{"formula": "Ca2Ag17", "sg": "R-3m, rhombohedral", "case": "(02-21)-oriented surface", "xc": "DFT-r2SCAN", "surface energy [J/m2]": 0.92}
{"formula": "Sc3CO2", "sg": "C2/c, monoclinic", "xc": "DFT-r2SCAN", "V/N [A^3/atom]": 11.6}
{"formula": "Ca3HfP2Se2", "sg": "Cmmm, orthorhombic", "xc": "r²SCAN+rVV10", "calculated minimum direct band gap [eV]": 0.23}
{"formula": "Nb11RuSi24", "sg": "C222, orthorhombic", "xc": "DFT-PBEsol", "V/N [A^3/atom]": 14.2}
{"formula": "Na3SrNb4O12", "sg": "Im-3, cubic", "case": "(100)-oriented surface", "xc": "DFT-r2SCAN", "surface energy [J/m2]": 1.14}
{"formula": "Ti5N4", "sg": "P-1, triclinic", "xc": "DFT-r2SCAN", "shear modulus μ [GPa]": 147, "Young's modulus [GPa]": 368, "measured": "TiN0.8 (alloy, Fm-3m): Young's modulus 408 GPa (film, 298 K, approximate composition, 5 um magnetron-sputtered coating on steel, nanoindentation)"}
{"formula": "TlBO3", "sg": "R-3c", "xc": "DFT-r2SCAN", "shear modulus μ [GPa]": 45, "Young's modulus [GPa]": 122}
{"formula": "KB4CN3", "sg": "P63/mmc, hexagonal", "xc": "DFT-HSE06", "calculated minimum direct band gap [eV]": 2.53}
{"formula": "Zr4C2ON", "sg": "R-3m, rhombohedral", "case": "(01-18)-oriented surface", "xc": "DFT-r2SCAN", "electron work function [eV]": 2.46}
{"formula": "Be4ZrN4", "sg": "P2/c, monoclinic", "xc": "DFT-r2SCAN", "shear modulus μ [GPa]": 127, "Young's modulus [GPa]": 318}
{"formula": "Tm2Hf2O7", "sg": "Ama2, orthorhombic", "xc": "HSE06, of the electrons alone, at long wavelengths", "double refraction": 0.043, "real part of the refractive index": 1.990}
{"formula": "Pt5Zn3", "sg": "Cmmm, orthorhombic", "case": "(221)-oriented surface", "xc": "DFT-r2SCAN", "surface energy [J/m2]": 1.54}